Calculated properties

1. SiCl$_2$I$_2$* dissociation to SiClI$_2$* and Cl* on C54-phase TiSi$_2$(131) with mixed Si/Ti termination (indexed with a < b < c): rev-vdW-DF2 (remark: not checked against measurements; an adsorbate has partly split) ΔE of reaction with adsorbates at infinite separation -1.31 eV
2. amorphous In-Zn oxide (In:Zn = 1:1), O atom (bonded to 4 In; 3.22 Å from the defect) at interstitial H (charge -1; as H on metal; nearest metals Zn at 1.6 Å, In at 1.9 Å, Zn at 2.4 Å, Zn at 2.7 Å and In at 2.8 Å): r²SCAN (remark: such values missed their lab check; a learned potential made the glass; usually not the lowest form at this charge) electric quadrupole coupling constant C_Q of the O-17 nucleus -3.15 MHz, electric-field-gradient (EFG) asymmetry η 0.30
3. amorphous SiO2 with 4.1 OH per nm², C atom (in CH3; bonded to 3 H, and to O of the surface) of reacted CH2 (turned into CH3 (with H from the slab, on O)), coverage 0.69 per nm²: r2SCAN ΔSCF on r2SCAN+rVV10 geometries (remark: its lab check passed, but had no case like this; one small patch, and a learned potential made the glass; the surface is metastable, as it has a lower form; other products may be lower) C 1s core-level binding energy (CLBE, from the surface's pre-adsorption vacuum level, aligned to one measured peak) 292.46 eV
4. Ru(10$\bar{1}$1)-mediated conversion of the BOC(CH$_3$)(CHC(CH$_3$)(O)) adsorbate to acetylacetonate and B adspecies, acac: acetylacetonate: rev-vdW-DF2 (remark: the barrier may be too low, as DFT didn't follow the whole path) B–O distance in the transition state, breaking bond 2.06 Å, ν‡ (magnitude of the imaginary frequency, fixed slab) 114 cm-1, net Bader charge of the adsorbate at the transition state -0.91 e, zero-point vibrational energy correction to the forward reaction barrier -0.04 eV
5. monoclinic zirconia, fluorine–hydrogen complex (F$_{\mathrm{i}}$–H$_{\mathrm{i}}$), charge -1, spin 1/2, about C1 symmetry, nucleus: H with 1 O at 0.97 Å and 1 Zr at 2.43 Å, part of the defect, 2.43 Å from the atom with the most spin: HSE06 (remark: this charge is never the stable one) weakest principal component of the ¹H hyperfine interaction 7.11 MHz, ¹H hyperfine parameter A$_2$ (principal values ordered by magnitude) 8.44 MHz, largest-magnitude eigenvalue of A(¹H) 14.8 MHz
6. monoclinic IGZO (P2/m, No. 10), magnesium–silicon complex (Mg$_{\mathrm{Zn}}$–Si$_{\mathrm{Ga}}$), Ga and Zn ordered in rows, charge +1, atom: O with 1 Si at 1.63 Å, 1 Mg at 2.01 Å and 1 Zn at 2.05 Å, 1.6 Å from the defect: r²SCAN O Bader charge q (ground state) -1.57 e, shift in the QTAIM atomic charge of O from its value in the defect-free crystal -0.27 e
7. beta-silicon carbide, nickel-for-silicon substitution (Ni$_{\mathrm{Si}}$), total magnetization (μB): 1 for q = +1, 2 for q = 0: HSE06 (remark: such barriers missed their lab check, and real ones can be far lower) electron capture barrier from Marcus theory (initial charge state +1) 1.88 eV, hole capture barrier from Marcus theory (initial charge state 0) 0.04 eV
8. α-Al2O3 (R-3c), Cd on Al's site, charge -1, atom: O with 3 Al at 1.81 to 1.93 Å and 1 Cd at 2.32 Å, 2.3 Å from the defect: r²SCAN O Bader charge q (ground state) -1.62 e, shift in the QTAIM atomic charge of O from its value in the defect-free crystal 0.05 e
9. orthorhombic nickel monosilicide (Pnma, No. 62), interstitial nitrogen atom (N$_{\mathrm{i}}$), N$_2$ partial pressure of 1 bar, provided no compound precipitates: PBEsol on rescaled r2SCAN geometries (remark: not checked against measurements) log10 of the equilibrium concentration of dissolved N in atoms per host atom at 100 °C -28.6, log10 of the equilibrium concentration of dissolved N in atoms per host atom at 400 °C -18.1, log10 of the equilibrium concentration of dissolved N in atoms per host atom at 800 °C -13.1
10. transition state in the aqueous cleavage of the Ga-O bond of Ga(OH)2(H2O)-OSi(OH)3 (a cluster model of a silicate of Ga) by OH⁻, 3 further explicit waters, etchant at 1 mol/L, hydrolysis; at this point: Ga-O breaks and 2 H transfers: B3LYP-D4/C-PCM length of the Ga–O bond to the leaving group 2.133 Å, magnitude of the imaginary frequency ν‡ 1227 cm-1
11. La2Pd2Pb (P4/mbm), r2SCAN structure: LAK specific Sharvin conductance, (001) plane 0.366 ×10¹⁵ S/m², specific Sharvin conductance, (100) plane 0.321 ×10¹⁵ S/m², specific Sharvin conductance, (110) plane 0.326 ×10¹⁵ S/m², specific Sharvin conductance, (101) plane 0.379 ×10¹⁵ S/m², specific Sharvin conductance, (111) plane 0.381 ×10¹⁵ S/m²
12. amorphous In-Ga-Zn-O (In:Ga:Zn = 4:2:3), Zn atom (bonded to 4 O; 3.52 Å from the defect) at an O vacancy holding two H (charge 0; as two H on metals; the missing O was bonded to 3 In and 1 Zn; nearest metals Zn at 2.1 Å, In at 2.2 Å, In at 2.3 Å, In at 2.5 Å and Zn at 3.1 Å): r²SCAN (remark: not checked against measurements; a learned potential made the glass; with the core hole its sign may differ) initial-state Zn 1s core-level binding energy shift relative to the Zn average in the defect-free film 0.13 eV, ΔE$_B$(Zn 1s, initial state) with respect to the same site in the defect-free cell 0.01 eV
13. N on O's site in amorphous In-Ga oxide (In:Ga = 1:1), at an O site originally bonded to Ga at 1.85 Å, Ga at 1.88 Å, Ga at 2.04 Å: DD-PBE0 (remark: a learned potential made the glass; not checked against measurements, and a related check on crystals missed; one site in one model) ΔE$_{rxn}$ of O vacancy filling (½N$_2$ reference, charge 0 → -1, E$_F$ = E$_C$, negative when favored) -0.61 eV, ΔE$_{rxn}$ of O vacancy filling (½N$_2$ reference, charge +2 → -1, E$_F$ = E$_C$, negative when favored) -1.18 eV
14. gaseous Sb(SiMe3)⁺, doublet, rearranged, cation of: (trimethylsilyl)antimony: PBE0-D3(BJ)//ωB97X-D3(BJ) electronic energy difference E(quartet) − E(doublet) 0.28 eV
15. (11$\bar{2}$0) surface of α-AlF$_3$, reaction AlH3* → Al vacancy + AlH3(g) at a top Al atom (originally bonded to 5 F), surface area of 1.39 nm² per cell: RPBE//r2SCAN+rVV10 (remark: not checked against measurements; a state may be metastable) ΔE$_{des}$ of the etch product 1.81 eV
16. gaseous NiOBr⁻, triplet, anion of: bromooxonickel: ωB97X-D3(BJ) distance between the nickel and oxygen atoms 1.645 Å, distance between the nickel and bromine atoms 2.313 Å, ∠Br–Ni–O 180 deg